Computed values

DD-r2SCAN gives the hafnium–hafnium complex (Hf_Al–Hf_Al) in theta-Al2O3 in C2/m, monoclinic (global-minimum configuration found for each charge state) (remark: not checked against measurements) a P_min (q = 0), lowest principal value of the elastic dipole tensor Pij (P > 0 for expansion) of 22.5 eV, a middle principal value of the elastic dipole tensor Pij at q = 0 (positive = expands the crystal) of 28.8 eV and an elastic dipole tensor, max. principal value (q = 0, > 0 for expansion) of 36.8 eV.

DFT-HSE06 gives the phosphorus–arsenic complex (P_Si–As_Si) in 4H-SiC in P63mc, hexagonal (global-minimum configuration found for each charge state) (remark: not checked against measurements) a P_min (q = 0), lowest principal value of the elastic dipole tensor Pij (P > 0 for expansion) of 2.8 eV, a middle principal value of the elastic dipole tensor Pij at q = 0 (positive = expands the crystal) of 4.1 eV and an elastic dipole tensor, max. principal value (q = 0, > 0 for expansion) of 16.4 eV.